Calculated properties

When an O atom (bonded to 2 Ga and 1 Zn; 2.98 Å from the defect) at an O vacancy holding one H (charge +1; as H on metal; the missing O was bonded to 3 Ga; nearest metals Ga at 1.6 Å, Ga at 2.7 Å, Ga at 3.2 Å, Ga at 3.4 Å and Zn at 3.4 Å) in amorphous Ga-Zn-O with Ga:Zn = 2:1 is calculated with HSE06 on r²SCAN geometries (remark: such values missed their lab check; a learned potential made the glass), the nuclear quadrupole coupling constant C_Q of ¹⁷O is 5.57 MHz.
We ran r²SCAN on r²SCAN+rVV10 geometries on free-standing TiO2 in the rutile structure (P42/mnm, (110) slab, thickness = 6 cation layers) (2x1 cell, bare film, Ca-doped at 1 Ti sites with 1 O vacancy, cell area 38 Å², dopants in the 2nd cation layer) (remark: not checked against measurements; includes a move of the O vacancy to the surface) and found that its solution energy (taking up rock-salt CaO and giving off rutile TiO2) is 1.519 eV per Ca and its Δ(E_vac,near − E_vac,far) on doping (faces near to and far from the dopants) is -0.30 eV.
When vanadium (V, which isn't a vacancy) on Sn's site in rutile SnO2 (space group P42/mnm) (in its lowest form at each charge) is calculated with DFT (r2SCAN) (remark: not checked against measurements), the defect relaxation volume for q = 0 is -7.0 Å3.
When a Hf atom occupying an Al lattice site paired with a N self-interstitial in wurtzite AlN (in the q = -2 charge state) is calculated with DFT (r2SCAN) (remark: such values missed their lab check, which had only other elements), the Al 2p binding-energy shift from the defect-free crystal in the initial-state approximation (average of 2 atoms 2.2 Å from the defect center) is -1.05 eV, the Al 2p binding-energy shift from the defect-free crystal in the initial-state approximation (average of 2 atoms 2.3 Å from the defect center) is -1.02 eV, the defect-induced change in the 2p binding energy of one aluminum atom 3.0 Å from the center of the defect (initial-state model, relative to the perfect crystal) is -1.15 eV, the defect-induced change in the 2p binding energy of one aluminum atom 3.3 Å from the center of the defect (initial-state model, relative to the perfect crystal) is -0.87 eV, the defect-induced change in the 2p binding energy of one aluminum atom 3.5 Å from the center of the defect (initial-state model, relative to the perfect crystal) is -1.45 eV and the defect-induced change in the 2p binding energy of one aluminum atom 4.7 Å from the center of the defect (initial-state model, relative to the perfect crystal) is -1.67 eV.
We ran hybrid DFT (HSE06) on an O vacancy with 2 N in place of 2 O beside it near the interface of SiO2 on the polar faces of GaN (0.7 Å from the Ga-face GaN (0001) interface (interface 1) into the amorphous SiO2) (remark: one site in one model; shallow levels aren't counted; involves a charge at which two N have bonded as N2 or its anion; the defect moves or rebonds away from this site; includes a wider rearrangement of the stack; its depth differs with its charge) and found that its q(EF = E_VBM), GaN is 4 e and its q (EF at GaN CBM) is 0.00 e.
When a single Ru adatom on a single pseudomorphic layer of Pd on Cu(111) is calculated with r²SCAN+rVV10 (remark: not checked against measurements; a lower site may have been missed; the adatom is metastable, as it's lower once it enters or rearranges the surface; it may sink or react before it hops; the adatom is partly embedded, or the surface buckles under it; the added element's arrangement is assumed), the exchange diffusion barrier with a surface atom is 0.508 eV.
We ran r²SCAN+rVV10 on free-standing wz-GaN(0001) (bulk space group P6_3mc, thickness of 6 cation layers) (2×2 in-plane cell, positive termination decorated with F⁻ and negative termination with H⁺, 1 of each per 35 Å²) (remark: not checked against measurements; the relaxation didn't fully converge; unsure, as the film's gap is nearly or fully closed in r2SCAN+rVV10; without spin, though a triplet is lower in r2SCAN+rVV10; it may have no barrier to the lower form; sensitive to the arrangement of H; only metastable) and found that its E_vac(P+ face) − E_vac(P− face) is -0.58 eV.
When Hf diffusion by exchange with a vacancy in titanium aluminum carbide Ti2AlC (space group P6_3/mmc) (replacing aluminum, with an aluminum-site vacancy as its partner) is calculated with optB86b-vdW on r²SCAN geometries (remark: not checked against measurements), the vacancy–solute binding energy, positive for attraction is 0.03 eV.
When the aqueous oxidation of the Si-H bond of Si(OSiH3)(SiH3)2-H (a cluster model of silicon's native oxide) by H2O2 with HCl (3 further explicit waters, etchant at 1 mol/L, its parts already together, multistep oxidation) is calculated with PBE0-D3(BJ)/SMD//B3LYP-D4 (remark: this method missed its lab check; in ωB97M-V/SMD it lies below a neighboring minimum, so is no barrier from that side), the ΔG(separated reactants → TS1) for Si-O formation with 2 H transfers at 25 °C is 101.0 kJ/mol.
When Al–N bond cleavage in Al(OH)F(H2O)-NHAl(OH)2(H2O) (a cluster model of AlN) by HF2⁻ in aqueous solution (3 additional explicit H₂O, etchant at 1 mol L⁻¹, path starting with binding of the new group at the metal center) is calculated with r²SCAN-D4/SMD//B3LYP-D4 (remark: this method missed its lab check; rough, as its top isn't a saddle; the metal has fewer neighbors than in many solids, so may react far more easily than its film; the metal may hold too few waters; ωB97M-V's barriers on metals are below measured ones; forms with a further bridge, which can be much lower, were left out), the largest free energy barrier at 25 °C measured from the reactants or any preceding minimum is 39.3 kJ/mol and the lg(k/s⁻¹) per bond from Eyring theory at 25 °C and c(etchant) = 1 mol/L is 5.9.
When an N atom (bonded to 3 Si, and to Zr of the surface) of intact adsorbed trisilylamine on hydroxylated monoclinic ZrO2(-111), with 4.5 bridging OH per nm² (coverage 0.75 per nm²) is calculated with HSE06 ΔSCF on r²SCAN+rVV10 geometries (remark: its lab check passed, but had no case like this), the BE(N 1s) relative to E_vac of the surface prior to adsorption (single-line experimental calibration) is 402.12 eV.
We ran r²SCAN with HSE06 band edges on W on Be's site in wurtzite BeO (space group P63mc) (remark: spin-orbit coupling matters here, and is left out; less sure for a partly filled d or f shell; an unsure finite-size correction; the host's gap may be too narrow) and found that its (+4/+3) level relative to the valence band maximum is 1.25 eV, its (+4/+3) level's depth below the conduction band minimum is 8.32 eV, its (+3/+2) level relative to the valence band maximum is 2.19 eV, its (+3/+2) level's depth below the conduction band minimum is 7.38 eV, its (+2/+1) level relative to the valence band maximum is 4.60 eV and its (+2/+1) level's depth below the conduction band minimum is 4.96 eV.
We ran PBEsol ΔSCF on r²SCAN+rVV10 geometries on a surface O atom (bonded to H and 3 Zn; level with the adsorbate-free surface's top heavy atom) beside reacted HF (split into F (on Zn) and H (on O)) on bare w-ZnO(10-10) (adsorbed at a surface density of 0.75 × 10¹⁴ per cm²) (remark: its lab check passed, but had no case like this; other products may be lower) and found that its BE(O 1s) relative to E_vac of the surface prior to adsorption (single-line experimental calibration) is 537.58 eV and its ΔEB(O 1s) relative to the substrate line is 1.96 eV.
We ran LAK + Landauer transport on the Σ5 (210)[001] symmetric tilt GB in CsCl-type NiAl with Ti on Ni sites (5.45 solute atoms/nm²) (remark: the same calculation in r2SCAN missed its lab check on pure metals' clean boundaries; the solute changed the boundary's structure; may not be converged) and found that its segregation-induced change in GB specific resistance is 0.239 fΩ m², its resistance-area product is 1.09 fΩ m², its mean probability of electron backscattering at the interface is 52.5 % and its Landauer conductance per unit area is 0.4816 ×10¹⁵ S/m².
We ran r²SCAN+rVV10 on the reaction BH3(g) → BH2* + H* (dissociative adsorption) at neighbouring atoms of two dimers in one row (bare Si and bare Si) on clean (001) surface of silicon with 2×1 periodicity (surface cell area 2.36 nm²) (remark: this method missed its lab check on barriers; a higher saddle may lie on the way; the path was followed in a higher electronic state; the saddle covers only a later part of the step; the saddle covers only part of the step) and found that its reverse barrier is 0.67 eV.
When an O atom (bonded to 1 Ga and 2 Zn; 2.83 Å from the defect) at an O vacancy holding one H (charge +1; as H on metal; the missing O was bonded to 1 In and 2 Ga; nearest metals Ga at 1.6 Å, Ga at 2.8 Å, In at 2.8 Å, In at 2.9 Å and Zn at 3.2 Å) in amorphous In-Ga-Zn-O (In:Ga:Zn = 1:2:1) is calculated with DFT (r2SCAN) (remark: not checked against measurements; a learned potential made the glass; without the cell's charged background, about 0.2 eV higher per unit of positive charge; with the core hole its sign may differ), the initial-state ΔBE(O 1s) vs. the O mean in the defect-free film is -0.13 eV and the initial-state contribution to the O 1s binding energy shift, referenced to the same atom with no defect present is 0.11 eV.